First-principles data

- ordered Hf₀.₇₅Ti₀.₂₅S₁.₂₅Se₀.₇₅, neutral Se-site vacancy (site 3 of 3) in a sheet, periodic cell with 36 atoms: GGA-PBEsol thickness d from the bottommost to the topmost atom 3.288 Å, mean outward displacement of first-shell atoms from the defect site 0.336 Å, largest atomic shift in the host crystal 0.341 Å
- HfSn4S9Se, neutral S vacancy (site 9 of 9) in a sheet, 30-atom cell: HSE thickness d from the bottommost to the topmost atom 3.782 Å, mean outward displacement of first-shell atoms from the defect site 0.184 Å, largest atomic shift in the host crystal 0.587 Å
- ZrS2, Se substituting for S in a sheet, 2.08% Se: HSE thickness d from the bottommost to the topmost atom 3.090 Å, average nearest-neighbor distance at the 3-coordinate dopant site 2.696 Å, relative change in area per atom 0.096 %
- Al1 P1 S1 Si1, neutral Si-site vacancy in a sheet, periodic cell with 48 atoms: r²SCAN thickness d from the bottommost to the topmost atom 4.538 Å, mean outward displacement of first-shell atoms from the defect site -0.625 Å, largest atomic shift in the host crystal 0.995 Å
- Al1 Na1 P2 Se6, As-on-P substitution in a sheet, with 25% arsenic: HSE thickness d from the bottommost to the topmost atom 3.485 Å, average nearest-neighbor distance at the 4-coordinate dopant site 2.325 Å, relative change in area per atom 1.019 %
- Br2 S2 Zr1, neutral S-site vacancy (site 1 of 2) in a sheet, periodic cell with 30 atoms: HSE thickness d from the bottommost to the topmost atom 3.973 Å, largest atomic shift in the host crystal 1.038 Å
- Al1 Au2, (001) thin film, ~11 Å thick: GGA-PBEsol (remark: doubtful) thickness d from the bottommost to the topmost atom 8.910 Å
- ZrF4, neutral F vacancy in a sheet, 40-atom cell: GGA-PBEsol thickness d from the bottommost to the topmost atom 2.414 Å, mean outward displacement of first-shell atoms from the defect site 0.253 Å, largest atomic shift in the host crystal 0.547 Å
- Ag1 Au1 Cl4, neutral Cl-site vacancy (1-fold site) in a sheet, periodic cell with 36 atoms: HSE thickness d from the bottommost to the topmost atom 2.984 Å, mean outward displacement of first-shell atoms from the defect site 0.139 Å, largest atomic shift in the host crystal 0.637 Å
- Au1 H1 S1 in #39, two-dimensional crystal, 2 layers thick: HSE06+D3 thickness d from the bottommost to the topmost atom 9.009 Å, mean interlayer distance 5.130 Å
- Se10 Sn4 Ti1, neutral Se-site vacancy (site 1 of 5) in a sheet, periodic cell with 30 atoms: r²SCAN thickness d from the bottommost to the topmost atom 3.599 Å, mean outward displacement of first-shell atoms from the defect site 0.190 Å, largest atomic shift in the host crystal 0.587 Å
- F2 O6 P2 Zr1, neutral O-site vacancy in a sheet, periodic cell with 33 atoms: HSE thickness d from the bottommost to the topmost atom 6.247 Å, mean outward displacement of first-shell atoms from the defect site -0.473 Å, largest atomic shift in the host crystal 0.583 Å